Calculated properties

At the GGA-PBEsol level, SnHf3Se8 (tin hafnium selenide) (space group P-4) shows a hole effective mass (harmonic mean over directions) of 1.364 m₀.
According to WC, Ga3Al4PAs6 (space group Cm) has a hole effective mass (harmonic mean over directions) of 0.167 m₀.
According to PBE+D3, ordered AlSb0.75P0.25 (space group P-43m) (+1% uniaxial strain along [111]) has a hole effective mass (harmonic mean over directions) of 0.197 m₀, an E_strain of 0.726 meV per atom and a uniaxial stress σ (positive in tension) of 1.018 GPa.
At the AM05 level, KLaZr2O6 (potassium lanthanum zirconium oxide) (space group Fm-3m) (remark: doubtful) shows a hole effective mass (harmonic mean over directions) of 1.384 m₀.